DFT results

We ran HSE (32% exact exchange) on the Se dopant in Al₂₂Ga₂₁In₅N₄₈ and found that its energy over the unstrained binaries is 57 meV per cation.
When C in Al48N48 at +1% strain is calculated with HSE (32% exact exchange), the energy over the unstrained binaries is -2 meV per cation.
We ran HSE (32% exact exchange) on the S dopant in Al₄₀Ga₆B₂N₄₈ under an applied strain of −1.5% and found that its energy over the unstrained binaries is 103 meV per cation.
When the Se dopant in Al₃₉Ga₄In₅N₄₈ is calculated with HSE (32% exact exchange), the energy over the unstrained binaries is 61 meV per cation.
We ran HSE (32% exact exchange) on the Ge dopant in Al₁₈Ga₃₀N₄₈ and found that its energy over the unstrained binaries is 9 meV per cation.
When Se in Al26Ga22N48 is calculated with HSE (32% exact exchange), the energy over the unstrained binaries is 11 meV per cation.
We ran HSE (32% exact exchange) on the O dopant in Al₄₃Ga₃In₂N₄₈ and found that its energy over the unstrained binaries is 29 meV per cation.
When the Sn dopant in Al₂₈Ga₁₉B₁N₄₈ is calculated with HSE (32% exact exchange), the energy over the unstrained binaries is 44 meV per cation.